{"compound": "TiTaWMo", "space_group": "Pm", "method": "PET-OMat-S (machine-learned potential)", "shear modulus (Hill average) [GPa]": 54.40, "Young's modulus (Hill average) [GPa]": 149.7, "Poisson's ratio (Hill average)": 0.376, "longitudinal speed of sound in a polycrystal [km/s]": 4.633, "transverse speed of sound in a polycrystal [km/s]": 2.067, "elastic Debye temperature [K]": 272.3}
{"compound": "Ba2SrNiO4", "space_group": "C2/c", "method": "hybrid DFT (HSE06)", "highest zone-centre vibration of the computed cell [cm⁻¹]": 607.5, "largest spin moment on one atom [μB]": 1.512, "energy of mixing from Ba3NiO4 and Sr3NiO4 in the R-3c structure [meV/atom]": 16.95}
{"compound": "BaSrCaB2O6", "space_group": "Cm, monoclinic", "method": "HSE06+BSE", "refractive index at 589 nm with excitons": 1.882}
{"compound": "BaAu2SnTe4", "space_group": "I222, orthorhombic", "method": "GAM", "remark": "doubtful: it relaxed to a cell whose proportions differ from the given one's by over 8%", "hole mass (harmonic mean over directions) [m_e]": 0.935, "shear modulus (Hill average) [GPa]": 5.61, "Young's modulus (Hill average) [GPa]": 14.94, "Poisson's ratio (Hill average)": 0.330, "longitudinal speed of sound in a polycrystal [km/s]": 1.920}
{"compound": "ordered MgS0.6Se0.4", "space_group": "Cm, monoclinic", "method": "hybrid DFT (HSE06)", "energy of formation [eV per atom]": -1.5}
{"compound": "cubic MnZrF6", "space_group": "Fm-3m", "method": "hybrid DFT (HSE06)", "volume [Å³ per atom]": 18}
{"compound": "Ba3Zn2P4", "space_group": "C2/m", "method": "MACE-MPA-0 (machine-learned potential)", "volume [Å³ per atom]": 26}
{"compound": "CsCaP", "space_group": "P4/nmm, tetragonal", "system": "at 8 GPa", "method": "DFT (r2SCAN)", "static permittivity": 9}